Calculated properties

According to transition-state theory on r2SCAN+rVV10 (no better than guessing on published processes), the initial uptake of MoOCl4 with no inhibitor on bare cubic TaN(100), distorted versus amorphous SiO2 with 4.1 OH per nm² (precursor pressure of 10 Pa) (remark: this method missed its lab check on sticking probabilities; first steps on ideal surfaces, not a film's selectivity; one patch of a glass that a learned potential made; the slab has a lower form; this approach missed its lab check on selectivity; uptake on TaN(100) may be too high) has a log10 of the uptake rate on TaN(100) over that on SiO2 (250 °C) of 1.2, a log10 of the uptake rate on TaN(100) over that on SiO2 (400 °C) of 1.8 and a log10 of the uptake rate on TaN(100) over that on SiO2 (550 °C) of 2.3.